Q: What does DFT-PBE give for ordered Zr$_{0.5}$Ti$_{0.5}$O$_2$ [P2$_1$/m] (under 5 GPa pressure)?
A: The lattice constant a is 5.277 Å, the lattice constant b is 3.381 Å, the lattice constant c is 7.414 Å, the density is 5.241 g/cm³, the mean distance to the nearest neighbour is 1.981 Å and the shortest distance from O to its first shell of neighbours is 1.946 Å.
Measurements on Zr0.5Ti0.5O2 (orthorhombic, Pbcn) at ambient pressure find a density of 5.15 g/cm³ (theoretical density from unit cell).